DFT results

| crystal | functional | interfacial energy σ [J m-2] |
|---|---|---|
| MoSi2/GaSb(001) | r²SCAN | 2.00 |
| VSi2/AlSb(110) | r²SCAN | 1.35 |
| Ba/InP(001) | r²SCAN | -2.13 |
| ZrGe/SiGe(110) | r²SCAN | 1.19 |